Simulation summary

orthorhombic O4SnW; r²SCAN, on the structure from r²SCANh; high-frequency dielectric constant calculated with r2SCAN 6.29
strontium rhodium antimonide (SrRh4Sb2) (space group P4_2/mnm); r²SCAN+rVV10; volume 18.8 A^3/atom
scandium aluminum nitride (Sc2AlN) (space group C2/c), temperature: 300, mass of: Al, mass: 7.0; Boltzmann equation in r²SCAN, with Al's mass set to 7 (remark: without scattering by electrons; metallic, and in good metals electrons carry most of the heat; the lattice part leaves out scattering by electrons, so may be too high); r2SCAN lattice thermal conductivity κ_lat in the b direction at 300 K from the Boltzmann transport equation with one element's mass altered 11.54 W/m-K; κ_ph ∥ c (300 K, phonon BTE, DFT-r2SCAN, modified mass for one element) 6.90 W/m-K
Cd3Se2Te (space group P3m1); r²SCAN+rVV10; B_0 49 GPa
Y-In compound Y2In (space group P6_3/mmc), (0001) face; r²SCAN+rVV10; surface energy per unit area 1.33 J m-2
Sc4Zn (space group I4/mmm); r2SCAN; hyperbolic bandwidth 0.00 eV; chroma 1; lightness L* 73; CIELAB red–green component 1; colour coordinate b* 1; smallest principal plasma frequency ħω_p 2.54 eV
cadmium indium selenide (CdIn2Se4) (space group P-3m1); HSE06+D3; calculated electronic band gap 0.48 eV [measured: CdIn2Se4 (phase not stated): band gap 1.55 eV (298 K)]
rock-salt CaTe; r²SCAN+rVV10; mass per unit volume 4.36 g/cm3; cohesion energy 4.29 eV/atom [measured: density 4.33 g/cm³ (B1), cohesive energy 662 kJ/mol, or 3.43 eV per atom (heats of formation)]
calcium nickel oxide (CaNi4O6) (space group Cmcm); r²SCAN+rVV10; visible light transmittance of a film 10 nm thick 53 %; LSPR quality factor −ε′/ε″ (λ = 633 nm) 0.00; optical reflectivity at a wavelength of 633 nm 27 %; reflectance difference between polarizations at 633 nm 5 points
YNi3 (space group R-3m); Meep, on r²SCAN; wire-grid polarizer extinction ratio at 365 nm 25.2 dB; transmittance of the wire-grid polariser at a wavelength of 365 nm 66 %
Cl13F7Sb4 (space group P1); r²SCAN+D4; formation energy per atom -1.45 eV/atom
pyrite P2Pt; r2SCAN; formation energy per atom -0.79 eV/atom
Sc-Zr compound ScZr7 (space group P-6m2); r2SCAN; mass per unit volume 6.02 g/cm3; signed distance to the hull of all other phases (positive above) 18 meV per atom; cohesion energy 5.47 eV/atom; Fermi-level density of states 0.65 per eV per atom
GdTiTaO6 (space group P312); Boltzmann equation in r²SCAN; proportion of κ_L due to wave-like phonon tunnelling at 300 K (Boltzmann equation, r2SCAN) 12.00 %; mean phonon Γ/ω at 300 K (r2SCAN BTE) 4.58 %
cerium silicide (CeSi) (space group Pnma); r2SCAN; mass per unit volume 5.71 g/cm3; signed distance to the hull of all other phases (positive above) 11 meV per atom; cohesion energy 5.06 eV/atom; Fermi-level density of states 1.15 per eV per atom [measured: density 5.694 g/cm³ (X-ray)]
Co-Pt-Sn compound CoPtSn4 (space group P4/mmm), (101) face, spin-unpolarized; r2SCAN; E_vac − E_F 4.38 eV
K2MnBr5 (space group I4mm); r²SCAN+rVV10; calculated electronic band gap 0.65 eV
thallium bismuth selenide (TlBiSe2) (space group R-3m), temperature: 600, bands: hse06, doping: 19; Boltzmann transport in two models of scattering (r²SCAN's bands fitted to HSE06's, with spin-orbit coupling); two-signed Seebeck coefficient at 600 K -9 μV K⁻¹
Ag2BeGeO4 (space group I-4); HSE06; calculated minimum direct band gap 2.52 eV
CaPo (space group Fm-3m); a photodiode's simulation (drift-diffusion, with HSE06's gap and AMSET on r²SCAN's bands); photodiode 3 dB bandwidth 2.81 GHz; product of 3 dB bandwidth and QE 2.81 GHz; saturation current density J_sat 131.3 A/cm²; quantum efficiency at a wavelength of 193 nm 100 %
calcite BLuO3, (10-17) face; r2SCAN; surface energy per unit area 1.19 J m-2
SnTe (space group Pnma), temperature: 600, bands: hse06, carriers: electrons, doping: 19; AMSET without the carriers' screening of phonons (r²SCAN's bands fitted to HSE06's, with spin-orbit coupling); inverse electron lifetime due to polar phonons in the impurity-free crystal at 600 K 58.8 per ps; thermoelectric power from AMSET for 10¹⁹ electrons/cm³ at 600 K -285 μV K⁻¹
Cu-Ag compound Cu3Ag (space group P4/nmm); r2SCAN; degree of cancellation of the positive thermal expansivity contribution by negative-γ phonon modes at T = 300 K (r2SCAN meta-GGA) 0.00 %; α_V/3 at 300 K (r2SCAN, full QHA) 19.5 10⁻⁶/K
Nd2InGa2 (space group P4/mbm); r²SCAN+rVV10 (remark: 4f moments left out); net spin moment 0.00 μB/atom